DFT results

At the r2SCAN shifted to the HSE06 gap level, AgNpO4 (P21/c) shows a refractive index at long wavelengths of 2.46, an electronic permittivity of 6.06, a refractive index at 589 nm of 2.95, a birefringence at long wavelengths of 0.478, a birefringence at 589 nm of 0.918 and an onset of direct absorption at 1 per μm of 2.08 eV.

At the r²SCAN level, Y$_2$RuPtAl$_4$ (Amm2) shows a unscreened plasma energy of free electrons of 3.63 eV, a least unscreened plasma energy over polarisations of 3.14 eV, a lowest plasmon of 15.68 eV, a plasmonic quality −ε1/ε2 at 633 nm of 0.10, a sunlight absorbed by an opaque piece of 43 % and a daylight through a 10 nm film of 28 %.